Within HSE06, the (010) surface plane of Cs4O4Ru [C2/m] (9.9 Å thin film) is found to have a total magnetic moment per atom of 0.22 Bohr magnetons per atom.
The (10-10) surface plane of Al2Fe3Si [P6_3/mmc] (4.1 Å thin film) was studied in HSE06, where its total magnetic moment per atom equals 1.33 Bohr magnetons per atom.
triclinic CuO4W was studied in OFR2 (remark: not the ground state), where its total magnetic moment per atom equals 0.17 Bohr magnetons per atom.
Within rev-vdW-DF2, a 2D slab of MnS2 [R-3m] (thickness of 2 layers) is found to have a total magnetic moment per atom of 0.92 Bohr magnetons per atom.
Within PBEsol, the (100) surface plane of Co2Ni8Pt [C2/m] (12.3 Å thin film) is found to have a total magnetic moment per atom of 0.84 Bohr magnetons per atom.
Within HSE06, the (0001) surface plane of D019 Co3Pt (6.1 Å thin film) is found to have a total magnetic moment per atom of 1.62 Bohr magnetons per atom.
A 2D slab of Hf2S4Te2V [C2/m] (1 monolayer) was studied in BEEF-vdW, where its total magnetic moment per atom equals 0.17 Bohr magnetons per atom.
A (010)-cut slab of CrPt5 (~12 Å thick, outermost Pt replaced by Au) was studied in HSE06, where its total magnetic moment per atom equals 0.57 Bohr magnetons per atom.
The (010) surface plane of FeNi5 [Cmmm] (20.8 Å thin film) was studied in HSEsol, where its total magnetic moment per atom equals 1.25 Bohr magnetons per atom.
A (110)-cut slab of Au4MnY (~8 Å thick, outermost Au replaced by Ag) was studied in AM05, where its total magnetic moment per atom equals 0.68 Bohr magnetons per atom.
The (110) surface plane of CsCl-type SbU (10.4 Å thin film) was studied in LDA, where its total magnetic moment per atom equals 1.34 Bohr magnetons per atom.
Within PBEsol+SOC, the (100) surface plane of AsTeU [P4/nmm] (10.2 Å thin film) is found to have a total magnetic moment per atom of 0.50 Bohr magnetons per atom.
Within r2SCAN, CsGdTe4 [P4/nbm] is found to have a total magnetic moment per atom of 1.17 Bohr magnetons per atom.
Within PBEsol, the (10-10) surface plane of Ni2Rh7 [P-31m] (7.9 Å thin film) is found to have a total magnetic moment per atom of 0.15 Bohr magnetons per atom.
Co4GaIn2Ru [I4mm] was studied in BEEF-vdW, where its total magnetic moment per atom equals 0.52 Bohr magnetons per atom.
The (110) surface plane of Co3Fe3Ni [I4mm] (6.9 Å thin film) was studied in r2SCAN, where its total magnetic moment per atom equals 2.16 Bohr magnetons per atom.
The (100) surface plane of AlFe6Ga2 [C2/m] (7.9 Å thin film) was studied in PBEsol (remark: doubtful: the cells may differ in a second way, such as a distortion that only some of them made, so their differences needn't come from the stated change), where its total magnetic moment per atom equals 1.56 Bohr magnetons per atom.
A 2D slab of ClCrS [P3m1] (1 monolayer) was studied in HSE06, where its total magnetic moment per atom equals 1.00 Bohr magnetons per atom.
NpAsS [P4/nmm] was studied in PBEsol, where its total magnetic moment per atom equals 1.21 Bohr magnetons per atom.
Within r2SCAN, a (001)-cut slab of FeNi2 (film thickness ~9 Å) is found to have a total magnetic moment per atom of 1.50 Bohr magnetons per atom.
Within r2SCAN, the (110) surface plane of AgGd2Zn [P4/mmm] (7.6 Å thin film) is found to have a total magnetic moment per atom of 3.98 Bohr magnetons per atom.
The (111) surface of Rb2RuI6 [Fm-3m] (6.4 Å film) was studied in PBEsol+SOC, where its total magnetic moment per atom equals 0.21 Bohr magnetons per atom.
Within r2SCAN, a (110)-cut slab of Al2MnV (~12 Å thick, outermost Al replaced by Ga) (remark: doubtful) is found to have a total magnetic moment per atom of 0.19 Bohr magnetons per atom.
Within PBEsol+SOC, the (110) surface plane of beta-Ni2O7P2 (5.0 Å thin film) (remark: not the ground state) is found to have a total magnetic moment per atom of 0.36 Bohr magnetons per atom.